{"compound": "LaAuS2", "space_group": "No. 57", "method": "PBEsol+D3(BJ)", "theoretical widest gap near the Fermi level [eV]": 1.253, "theoretical gap between filled and empty levels [eV]": 1.253}
{"compound": "Cs2FeF4", "space_group": "No. 139", "method": "PET-OMat-S+D3(BJ) (machine-learned potential)", "volume [Å³ per atom]": 19.8}